With PBEsol ΔSCF on r2SCAN geometries, we obtain for C on O's site next to F on O's site in HfZrO4 (Pc) (polar orthorhombic phase, Hf and Zr in alternate (001) planes, charge -1, on the O site with 2 Hf at 2.12 to 2.24 Å and 2 Zr at 2.15 to 2.26 Å and the O site with 2 Zr at 2.03 to 2.16 Å and 1 Hf at 2.13 Å, atom: Hf with 5 O at 2.08 to 2.20 Å, 1 C at 2.15 Å and 1 F at 2.27 Å, 2.1 Å from the defect) (remark: such values missed their lab check, which had only other elements; the frozen core may make Hf's shifts 10 to 20% too large) a core-level Hf 4f binding-energy shift (relative to the perfect crystal) of -0.74 eV.
Calculations on the reaction Ru(tmm)(CO)3 → C7H5O3Ru* + H* (by C-H scission, and then H2O leaves to the gas; Ru(tmm)(CO)3 = tricarbonyl(trimethylenemethane)ruthenium) at a full inhibitor layer of acetylacetone (enol) (bound by Hacac + OH* → C5H7O2* + H2O; 2.8 per nm²), less one molecule per cell, on wurtzite CoO(0001) with 5.7 bridging OH per nm² (a model of cobalt's native oxide) (1.40 nm² cell, gas at 10 Pa) with transition-state theory on optB88-vdW//r2SCAN+rVV10 (remark: not checked against measurements; an unconfirmed saddle; other bonds change too; this method nearly closes the oxide's gap; with estimated vibrations) yield a log10 of the net rate per site in s⁻¹, ignoring competing reactions (150 °C) of -2.7, a log10 of the net rate per site in s⁻¹, ignoring competing reactions (250 °C) of -1.6 and a log10 of the net rate per site in s⁻¹, ignoring competing reactions (350 °C) of -1.0.
Calculations on (cyclopentadienyl)tris(dimethylamido)hafnium adsorbed on a full inhibitor layer of 3-hexyne (bound by hexyne → C6H9* + ½ H2; 3.2 per nm²), less one molecule per cell, on Ru(0001) (clean surface) (1.57 nm² cell) with r2SCAN+rVV10 yield a shortest distance from the molecule's H to an inhibitor's C of 2.59 Å, a height of the precursor's Hf above the undisturbed layer's top heavy atom of 3.5 Å and a net Bader charge of the adsorbed molecule of 0.02 e.
With r2SCAN+rVV10//rev-vdW-DF2, we obtain for the reaction Co(CH3CH(CH3)NC(CH2)NCH(CH3)CH3)* → Co* + CH3CH(CH3)NC(CH2)NCH(CH3)CH3* on Si-terminated CoSi2(111) (remark: this method puts whole depositions too far uphill) a reaction energy (each species adsorbed separately) of -0.30 eV.
Calculations on the reaction O-H* + HfCp(OMe)3 → O-Hf(C5H5)(OMe)2* + MeOH (HfCp(OMe)3 = (cyclopentadienyl)trimethoxohafnium) on hydroxylated m-ZrO2(-111) with 4.5 bridging OH/nm² (1.33 nm² cell) with r2SCAN+rVV10 yield a H-O distance at the transition state (a bond that the reaction forms) of 1.42 Å, a Hf-O distance at the transition state (a bond that the reaction forms) of 2.05 Å, a O-H distance at the transition state (a bond that the reaction breaks) of 1.06 Å and a lower bound on the transition state's imaginary frequency of 102 cm-1.
With r2SCAN+rVV10, we obtain for monoclinic (P21/c) HfO2 with Y on 12.5% of the cation sites, Ge on 6.25% of the cation sites and compensating vacancies on 3.12% of the O sites (stress-free, one quasi-random Hf26Y4Ge2O62 cell) an effective coordination number of Y of 6.3, a mean bond length of Y of 2.249 Å, an effective coordination number of Hf of 6.5, a mean bond length of Hf of 2.120 Å, an effective coordination number of Ge of 5.3 and a mean bond length of Ge of 1.893 Å.
With DD-r2SCAN, we obtain for a pair made of a substitutional bismuth dopant and a substitutional zinc dopant (Bi_Si–Zn_Si) in Si-I (net spin 1 μB at charge 0 and 0 μB at charge -1) (remark: such barriers missed their lab check, and real ones can be far lower) a Marcus capture barrier (electron capture at charge 0) of 1.79 eV and a Marcus capture barrier (hole capture at charge -1) of 0.12 eV.
With r2SCAN-D4/SMD//B3LYP-D4, we obtain for the aqueous cleavage of the Si-C bond of Si(OH)3-CH2SiH3 (a cluster model of SiC or SiCO) by HF2⁻ (2 further explicit waters, etchant at 1 mol/L, an alternative to the lowest path found, dissociative path) (remark: this method missed its lab check) a Gibbs energy barrier at 25 °C (largest rise from the reactants or any minimum reached first) of 154.4 kJ/mol.
With HSE06, we obtain for an O dangling bond (backed by one Si) near the interface of SiO2 on Si(110) (5.8 Å into the amorphous SiO2 from interface 1) (remark: one site in one model) a net spin moment (charge state 0) of 1 μB, a length of the O atom's shortest bond, to Si (charge state 0) of 1.651 Å, an intrinsic atomic orbital (IAO) charge of the O atom (charge state 0) of -0.50 e and a largest Hirshfeld spin of one atom, on O (charge state 0) of 0.87 μB.
Calculations on ZrCl4 adsorbed on amorphous HfO2 with 6.7 OH per nm² (1.19 nm² cell, gas at 10 Pa) with transition-state theory on ωB97M-V//r2SCAN+rVV10 (remark: not checked against measurements; includes a surface proton's move; one patch of a glass that a learned potential made) yield a log10 of the equilibrium fractional coverage by the intact molecule, ignoring reactions (250 °C) of 0.0.
With r2SCAN+rVV10//rev-vdW-DF2, we obtain for the reaction Ru(Me-amd)2(CO)2* + H* → Ru(Me-amd)(CO)2* + HMe-amd* on Al-terminated RuAl(100) (HMe-amd: N,N'-dimethylacetamidine, Me-amd: N,N'-dimethylacetamidinate) (remark: this method puts whole depositions too far uphill) a reaction energy (each species adsorbed separately) of -3.16 eV.
With r2SCAN+rVV10, we obtain for a surface Al atom (bonded to 6 O; 0.7 Å below the adsorbate-free surface's top heavy atom) beside the adsorbed product of the step SiMe2(NMe2)2 → SiMe2(NMe2)* + NMe2* on bare α-Al2O3(0001) (coverage 0.73 per nm²) (remark: the product may have lower forms) a shortest bond length Al-O of 1.73 Å and a longest bond length Al-O of 2.18 Å.
Calculations on near-interfacial O_i defect in an a-Al2O3/a-InGa3Zn2O8 stack (0.9 Å into the amorphous InGa3Zn2O8 from interface 2, bonded to 1 Al + 1 Ga + 1 O at charge +2, bonded to 1 Ga + 1 In + 1 Zn at charge -2) with HSE06 (remark: one site in one model; a metastable level; the glass itself may hold the carrier; this method missed its lab check) yield a transition level above valence band of amorphous Al2O3 (+1/0) of 0.28 eV and a transition level below conduction band of amorphous Al2O3 (+1/0) of 5.16 eV.
With PBEsol on r2SCAN geometries, we obtain for vacancy-mediated migration of molybdenum in Ti2AlC (P63/mmc, no. 194) (on Al's site, paired with a vacancy of Al) (remark: the same calculation in r2SCAN missed its lab check; an upper bound; diffusion in real samples may be far faster) an activation energy of diffusion with equilibrium vacancies (against bulk Al) of 3.76 eV.
Calculations on the reaction NbCp(CO)4(g) + 4 SiH3Cl(g) → NbSi2(s) + 5/3 CH3CCH(g) + 2 SiCl2(g) + 4 CO(g) + 31/6 H2(g) with optB88-vdW//rev-vdW-DF2 (remark: this method missed its lab check, putting depositions too far uphill) yield an electronic reaction energy of 7.04 eV, a reaction free energy with each gas at 1 bar (200 °C) of 1.46 eV, a reaction free energy with each gas at 1 bar (300 °C) of 0.39 eV and a reaction free energy with each gas at 1 bar (400 °C) of -0.67 eV.
With HSE06, we obtain for the F dopant at the O site of amorphous In-Ga-O with cation ratio In:Ga = 3:1 (at an O site originally bonded to Ga at 1.95 Å, In at 2.14 Å, In at 2.26 Å, In at 2.45 Å, Fermi level at the conduction band minimum, against ½F2 and ½O2) (remark: a learned potential made the glass; not checked against measurements; one site in one model) a formation energy (charge +1) of -1.13 eV.
With LAK on r2SCAN geometries, we obtain for an O atom (bonded to 2 In, 1 Ga and 1 Zn; 3.69 Å from the defect) at interstitial H (charge +1; as a hydroxyl; nearest metals In at 2.6 Å, In at 2.7 Å, Ga at 3.0 Å, Ga at 3.1 Å and Zn at 3.1 Å) in underdense amorphous InGaZnO4 of density 5.24 g/cm³ (remark: such values missed their lab check; a learned potential made the glass) a quadrupole coupling C_Q of ¹⁷O of 1.70 MHz.
Calculations on the removal of one surface atom as SiO(g) on Si0.5Ge0.5(100)-(2×1):Cl surface (one Cl on each dimer atom) with 19.6 O per nm² then adsorbed (1.23 nm² cell) with r2SCAN+rVV10 (remark: not checked against measurements; a rebuilt layer, which a real surface needn't reach; an upper bound; one random arrangement of the alloy) yield a removal energy (at the easiest site found, with any ligands taken from the surface) of 6.38 eV.
Calculations on Si substituting for Co at the coincidence interface of Si-terminated CoSi2(111) with Ti(0001) (one antisite atom per 0.86 nm², matched at 7:12 surface cells, rotated by 10.9°, Ti strained by -2.2% and -2.2%) with PBEsol (remark: not checked against measurements; an idealized interface, with no sites tried inside the Ti; the partner has distorted; the interface was relaxed in a higher electronic state) yield a segregation energy from a substitutional site in bulk CoSi2 (negative if bound) (most stable site) of -0.40 eV.
Calculations on a pair made of a nitrogen dopant on an oxygen site and a vacancy on the oxygen sublattice (N_O–V_O) in MgO (Fm-3m, no. 225) (charge -1, atom: Mg with 1 N at 2.05 Å and 4 O at 2.11 to 2.16 Å, 2.1 Å from the defect) with r2SCAN ΔSCF (remark: such values missed their lab check, which had only other elements; the frozen core may make Mg's shifts 10 to 20% too large) yield a core-level Mg 2p binding-energy shift (relative to the perfect crystal) of -1.33 eV, an initial-state part of the Mg 2p shift (relative to the perfect crystal) of -0.91 eV and a final-state (screening) part of the Mg 2p shift (relative to the perfect crystal) of -0.42 eV.
Calculations on Si at the coincidence boundary between Mo (110) and Ti (0001) (one solute atom per 1.05 nm², matched at 15:14 surface cells, rotated by 0.4°, Ti strained by 1.4% and -0.6%) with r2SCAN (remark: not checked against measurements; an idealized interface, with no sites tried inside the Ti; the partner has distorted; the host has moments that may be an artifact) yield a free-surface segregation energy from a substitutional site in bulk Mo (negative if bound) (solute on the Mo fracture surface) of -1.15 eV.
Calculations on a fluorine dopant on a phosphorus site (F_P) in zinc-blende GaP (F-43m, no. 216) (neutral, F relaxed off the site, like an interstitial beside a vacancy, 1e20 defects/cm³, 300 K, relaxation-time approximation) with r2SCAN + T-matrix and Boltzmann transport (remark: this method missed its lab check) yield a phonon frequency (below which 50% of the heat is carried) of 1.2 THz and a phonon mean free path (below which 50% of the heat is carried) of 680 nm.
With LDA, we obtain for (Zn, Zr)-codoped w-GaN with Zn on 8.33% and Zr on 8.33% of cation sites ((0001) film at 0% biaxial strain, one quasi-random Ga40Zn4Zr4N48 cell) (remark: not checked against measurements) an electromechanical coupling kt² of 3.9 %.
With r2SCAN+rVV10, we obtain for polar orthorhombic (Pca21) HfO2 with Mg on 3.12% of the cation sites and compensating vacancies on 1.56% of the O sites ((001) film at -1% biaxial strain, one quasi-random Hf31MgO63 cell) an effective coordination number of Mg of 5.7, a mean bond length of Mg of 2.100 Å, an effective coordination number of Hf of 6.7, a mean bond length of Hf of 2.120 Å, an effective coordination number of O of 3.4 and a mean bond length of O of 2.119 Å.
Calculations on an In atom (bonded to 6 O; 3.76 Å from the defect) at an O vacancy holding one H (charge +1; as H on metal; the missing O was bonded to 4 In; nearest metals In at 1.9 Å, In at 2.2 Å, In at 2.3 Å, In at 2.5 Å and In at 3.7 Å) in am-In2O3 with r2SCAN (remark: not checked against measurements; a learned potential made the glass; without the cell's charged background, about 0.2 eV higher per unit of positive charge; with the core hole its sign may differ) yield an initial-state In 1s binding-energy shift (relative to its element's mean in the defect-free film) of 0.08 eV and an initial-state In 1s binding-energy shift (relative to the same atom without the defect) of 0.09 eV.
With PBEsol on HSE06 geometries, we obtain for Co on Si's site in 4H-SiC (P63mc) (4H polytype, charge -1, spin 2, on the hexagonal site of Si, about Cs symmetry, nucleus: Si with 4 C at 1.85 to 1.90 Å, 3.07 Å from the atom with the most spin, mean of 3 alike) (remark: the ground state is unsure; not a gapped ground state in this method; the isotropic part lacks core polarization) an isotropic ²⁹Si hyperfine coupling a of -5.08 MHz and an axial ²⁹Si hyperfine coupling b (A∥ = a + 2b) of -0.69 MHz.
With PBEsol, we obtain for t-phase (P42/nmc) HfO2 with Gd and Sc dopants on 6.25% and 6.25% of the cation sites and compensating vacancies on 3.12% of the O sublattice (stress-free, one quasi-random Hf28Gd2Sc2O62 cell) (remark: not checked against measurements; the tetragonal cell is distorted, and is tetragonal only on average; 4f levels left out) a computed band gap (counting any defect levels) of 4.18 eV.
With r2SCAN, we obtain for an O atom (bonded to 2 In, 1 Ga and 1 Zn; to 2 In and 1 Ga without the defect; 2.51 Å from the defect) at an O vacancy holding two H (charge +2; as one H on metal and a hydroxyl; the missing O was bonded to 2 In, 1 Ga and 1 Zn; nearest metals In at 2.1 Å, Zn at 2.2 Å, In at 2.2 Å, Ga at 2.4 Å and Ga at 3.7 Å) in amorphous oxide with a metal composition of In:Ga:Zn = 10:1:1 (remark: not checked against measurements; a learned potential made the glass; without the cell's charged background, about 0.2 eV higher per unit of positive charge; with the core hole its sign may differ) an initial-state O 1s binding-energy shift (relative to its element's mean in the defect-free film) of 0.81 eV and an initial-state O 1s binding-energy shift (relative to the same atom without the defect) of 0.71 eV.
With r2SCAN, we obtain for an O vacancy with added N near the interface of amorphous SiO2 on amorphous InGaZnO4 (1.3 Å into the amorphous InGaZnO4 from interface 1) (remark: one site in one model; a lower structure may be missing; not checked against measurements) a binding energy (positive if bound) relative to a free N atom (Fermi level at mid-gap of amorphous InGaZnO4) of 1.77 eV and a binding energy (positive if bound) relative to a free N atom (Fermi level at the CBM of amorphous InGaZnO4) of 3.47 eV.
Calculations on an H-occupied O vacancy in amorphous Ga-Zn oxide with Ga:Zn = 1:2 with HSE06 (relaxed in HSE06) (remark: a learned potential made the glass; not checked against measurements) yield a standard deviation over sites of the reaction energy per H of filling the vacancy from H2 gas (charge 0 when empty and +1 when filled, Fermi level at the conduction band minimum) of 0.27 eV and a standard deviation over sites of the reaction energy per H of filling the vacancy from H2 gas (charge +2 when empty and +1 when filled, Fermi level at the conduction band minimum) of 0.38 eV.
With ωB97M-V/SMD//B3LYP-D4, we obtain for the aqueous cleavage of the Zn-O bond of Zn(OH)(H2O)2-OSn(OH)3 (a cluster model of an oxide of In, Ga, Zn or Sn, such as IGZO or ITO) by water (3 further explicit waters, in pure water, hydrolysis) (remark: this method missed its lab check; the metal has fewer neighbors than in many solids, so may react far more easily than its film; the metal may hold too few waters; ωB97M-V's barriers on metals are below measured ones; forms with a further bridge, which can be much lower, were left out) a Gibbs energy barrier at 25 °C (largest rise from the reactants or any minimum reached first) of 24.2 kJ/mol and a log10 of the Eyring rate per bond in s⁻¹ (25 °C, in pure water) of 8.5.
With ωB97X-D3(BJ), we obtain for the gas-phase abstraction Ru(EtCp)2 + CH3 → Ru(cyclo[C(CH2CH2)CHCHCHCH])(EtCp) + CH4 a Hirshfeld charge on the Ru in the first product of 0.29 e, a C-H distance (new bond in the second product) of 1.10 Å, a C-H Mayer bond order (new bond in the second product) of 1.00 and a Hirshfeld charge on the C in the second product of -0.17 e.